Computed values

When tetragonal Li2BaTe2 (I4/mmm) is calculated with r²SCAN+rVV10, the formation energy is -1.52 eV/atom.
We ran r²SCAN+rVV10 on orthorhombic KCdCl3 (Pnma) (without spin polarization) and found that its calculated least direct gap is 3.90 eV.
We ran r2SCAN meta-GGA on monoclinic Ga2Se5 (C2/c) and found that its volume is 26.8 Å³/atom.
We ran r²SCAN+rVV10 on rhombohedral LiSb2Te4 (R-3m) and found that its shear modulus is 17 GPa and its Young's modulus is 42 GPa.